First-principles data

Within RPBE, diffusion of the pair of substitutional B and a vacancy on Si sites along the (131) twin boundary in C54 TiSi2 (with a the shortest axis and c the longest) (remark: not checked against measurements) is found to have a ΔE_seg (reference: same defect in bulk TiSi2, negative = segregation favored) of -1.56 eV.